## hexagonal gallium(III) selenide in P6122, hexagonal, (0001) slab, t_film = 12.8 Å
HSE06@PBE results
electron affinity: 4.4 eV

## HfS2 in I-42d, (110) surface, 7.8 Å film
r²SCAN results
remark: doubtful: the cells may differ in a second way, such as a distortion that only some of them made, so their differences needn't come from the stated change
electron affinity: 4.8 eV

## monoclinic Sc2InAlN4 in C2/m, monoclinic, (010) slab, t_film = 4.8 Å
GGA-PBE results
electron affinity: 3.5 eV

## rhombohedral ScAlN2 in R-3m, rhombohedral, (10-10) slab, t_film = 5.3 Å
GGA-PBEsol results
electron affinity: 3.7 eV

## alpha-quartz silica in P3221, trigonal, (0001) slab, t_film = 5.5 Å
GGA-PBEsol results
electron affinity: 4.7 eV
expt.: SiO2 (amorphous): electron affinity 0.9 eV (300 K, approximate)

## trigonal silver aluminum sulfide in P3m1, trigonal, (11-20) slab, t_film = 8.7 Å
GGA-PBE results
electron affinity: 4.4 eV

## cubic magnesium oxide in Pm-3n, cubic, (001) slab, t_film = 6.6 Å
r²SCAN results
electron affinity: 3.5 eV
expt.: MgO (Fm-3m): electron affinity 1.2 eV

## rhombohedral SnZnSe2 in R3m, rhombohedral, two-dimensional structure, 2 monolayers
PBE+D3(BJ) results
remark: doubtful
electron affinity: 4.0 eV